According to DFT-HSE06, the Au_i defect in α-CaF2 (remark: the guest may have taken a host atom's site) has a distance between Au and its nearest neighbor F in the +3 charge state of 1.90 Å, a distance between Au and its nearest neighbor F in the +2 charge state of 2.07 Å and a distance between Au and its nearest neighbor Ca in the -1 charge state of 2.58 Å.